Calculated properties

SrBaI<sub>4</sub> in P4/mmm, no. 123 by r²SCAN+rVV10 → computed direct gap E<sub>g</sub>^dir 3.39 eV
Ba<sub>3</sub>RbO<sub>3</sub> in I4/mmm, no. 139 by r²SCAN → net magnetic moment μ 0.00 μB/atom